AlCo<sub>6</sub>Mn<sub>5</sub> [Cmmm] by r2SCAN meta-GGA → average volume per atom 11 A^3/atom